DFT results

C9H10CoO9 (P-1); r2SCAN+U+rVV10; magnetic moment: 0.00 μB/atom
SrInPuCl6 (P-31c); r2SCAN+rVV10; magnetic moment: 0.56 μB/atom
hexagonal VCaGe3 (No. 194); r2SCAN; magnetic moment: 0.00 μB/atom
monoclinic TaCo2Sr3O9 (No. 5); r2SCAN+U; magnetic moment: 0.00 μB/atom
RaMn2O3 (Immm); r2SCAN+U; magnetic moment: 0.00 μB/atom
monoclinic TiCe4O4S4 (No. 12); r2SCAN; magnetic moment: 0.31 μB/atom
monoclinic MnGeOSe (No. 14); r2SCAN; magnetic moment: 0.00 μB/atom
cubic SnRuCoMn (No. 216); r2SCAN; magnetic moment: 0.00 μB/atom
hexagonal Mn12U2P7 (No. 174); r2SCAN; magnetic moment: 0.14 μB/atom
monoclinic MoCuO3F2 (No. 11); r2SCAN+U; magnetic moment: 0.00 μB/atom
rhombohedral NiAsO2 (No. 166); r2SCAN+U; magnetic moment: 0.44 μB/atom
tetragonal Al2Pt2Ni2MnTi (No. 115); r2SCAN; magnetic moment: 0.66 μB/atom
trigonal Sn3Sr9O2 (No. 164); r2SCAN; magnetic moment: 0.00 μB/atom
orthorhombic Co5HfP2 (No. 71); r2SCAN; magnetic moment: 0.00 μB/atom
rhombohedral GdLiSeS (No. 160); r2SCAN; magnetic moment: 0.00 μB/atom
tetragonal Pu2K2I2Cl5 (No. 139); r2SCAN+rVV10; magnetic moment: 0.00 μB/atom
monoclinic CuCl5 (No. 10); r2SCAN+rVV10; magnetic moment: 0.15 μB/atom
tetragonal ZnPd5Mn4 (No. 123); r2SCAN; magnetic moment: 0.00 μB/atom
tetragonal Pt3V2 (No. 139); r2SCAN; magnetic moment: 0.00 μB/atom
tetragonal Zn9Co2Ca (No. 141); r2SCAN; magnetic moment: 0.00 μB/atom
orthorhombic NpH3 (No. 36); r2SCAN; magnetic moment: 0.33 μB/atom
hexagonal Ir3CeB2 (No. 191); r2SCAN; magnetic moment: 0.14 μB/atom
triclinic C18H20B2F6MnN12Sb (No. 2); r2SCAN+rVV10; magnetic moment: 0.03 μB/atom
orthorhombic CrLiCs2S4 (No. 70); r2SCAN+rVV10; magnetic moment: 0.12 μB/atom